Crystal  Symmetry  Case  experiment  Functional  Remark  Result
monoclinic SrGa2O4  P21/c  (1 0 0) slab, top layer O, then O and Ga, from the bulk band edges  -  DFT-r2SCAN  -  valence band maximum below the vacuum level 6.67 eV
rhombohedral SrCaTeSe  R3m  vacant Se site  -  r²SCAN+rVV10 with HSE06 band edges  further charges may be stable  (2+/1+) CTL above the VBM 0.82 eV; (2+/1+) CTL below the CBM 1.59 eV; (1+/0) CTL above the VBM 1.86 eV; (1+/0) CTL below the CBM 0.55 eV
β-Sn  I41/amd  (100) surface, ending in Sn over Sn  work function = 4.4 eV ((100) face)  DFT-r2SCAN  -  E_vac − EF 4.18 eV
CdInPS  R3m  P on S's site  -  r²SCAN+rVV10 with HSE06 band edges  -  (0/1−) CTL above the VBM 0.12 eV; (0/1−) CTL below the CBM 1.46 eV
trigonal Ca2MgO3  P-3m1  O self-interstitial  -  r²SCAN with HSE06 band edges  further charges may be stable  FWHM at 300 K of the luminescence from hole capture by a centre of charge -2 0.70 eV
HfSiO4  I41/amd  Sn migration by the interstitial mechanism, zircon-type, charge +4  -  DFT-r2SCAN  -  migration barrier Em in the [0 0 1] direction 1.38 eV; upper bound on the 3D migration barrier 2.01 eV
Tl2Cu(SeO4)2·6H2O Tutton's salt  -  (0 1 0) slab, top layer O, then H, from the bulk band edges  -  DFT-HSE06  -  valence band maximum below the vacuum level 7.48 eV
orthorhombic PbBeF4  Pnma  (1 0 0) slab, top layer Pb, then F, from the bulk band edges  -  DFT-HSE06  -  conduction band minimum below the vacuum level 0.35 eV